With DFT-HSE06, we obtain for VCs2F6 in Cmcm, no. 63 a computed band gap E_g of 3.4 eV.

Calculations on TiKBr3 in P1, no. 1 with r2SCAN+U+rVV10 yield a computed band gap E_g of 2.0 eV.

Calculations on RbBBr3 in Pnnm, no. 58 with DFT-HSE06 yield a computed band gap E_g of 5.3 eV.

With r2SCAN+rVV10, we obtain for C8H24F6N2Tc in R-3, no. 148 a computed band gap E_g of 2.9 eV.